Calculated properties

Within r²SCAN + T-matrix and Boltzmann transport, interstitial Na in C [Fd-3m] (charge +1, no free-carrier scattering, 1e20 defects/cm³) (remark: this method missed its lab check on dopants that give free carriers) is found to have a κph at T = 200 K of 1240 W/(m·K), a κph at T = 400 K of 429 W/(m·K) and a κph at T = 600 K of 340 W/(m·K).

Li on the Sn site (Li(Sn)) in tetragonal rutile SnO2 (charge -3, no free-carrier scattering, 1e20 defects/cm³, averaged over directions) was studied in PBEsol (partly with r²SCAN force constants) + T-matrix and Boltzmann transport (remark: the same calculation in r2SCAN missed its lab check on dopants that give free carriers; the defect's scattering is probably a little low), where its κph at T = 200 K equals 35.3 W/(m·K), its κph at T = 400 K equals 19.5 W/(m·K) and its κph at T = 600 K equals 13.5 W/(m·K).

Within r²SCAN + T-matrix and Boltzmann transport, Y on the In site (Y(In)) in GaInZnO4 [#160] (ordered model, neutral, 1e20 defects/cm³, averaged over directions) (remark: this method missed its lab check; the real, disordered material conducts heat much less well) is found to have a κph at T = 200 K of 41.9 W/(m·K), a κph at T = 400 K of 16.9 W/(m·K) and a κph at T = 600 K of 10.7 W/(m·K).

O on the C site (O(C)) in 3C-SiC (charge +1, 1 unpaired electron, no free-carrier scattering, 1e20 defects/cm³) was studied in r²SCAN + T-matrix and Boltzmann transport (remark: this method missed its lab check on dopants that give free carriers; the defect's scattering is probably a little low; leaves out scattering by the defect's spin or reorientation), where its κph at T = 200 K equals 372 W/(m·K), its κph at T = 400 K equals 211 W/(m·K) and its κph at T = 600 K equals 146 W/(m·K).